ωB97X-D3(BJ) run on gaseous CrOF3, name: trifluorooxochromium finished: largest fluorine–chromium–oxygen bond angle = 116 degrees